Computed values

Q: What does PBE give for FeCrB (space group Fmmm)?
A: The density ρ is 7.283 g cm⁻³, the mean NN distance is 2.145 Å, the length of lattice vector a is 4.187 Å, the lattice parameter b is 7.057 Å, the unit-cell parameter c is 7.325 Å and the average nearest-neighbor distance at the 15-coordinate Cr site is 2.494 Å.

Q: What does PBE give for WS3 (space group Pm-3m) (remark: doubtful: it includes the strain energy of another functional's geometry)?
A: The formation energy per atom is -0.1 eV atom⁻¹.

Q: What does PBE give for LuSi2NbO8 (space group I-4m2)?
A: The lowest zone-centre optic mode frequency (negative when imaginary) is 126.9 cm-1, the one-third of the trace of the high-frequency dielectric tensor is 4.533, the long-wavelength refractive index n∞ averaged over polarisation directions is 2.129 and the refractive index difference ne − no is 0.091.

Q: What does vdW-DF give for SnMoS3Se (space group P3m1)?
A: The formation energy per atom is -0.5 eV atom⁻¹.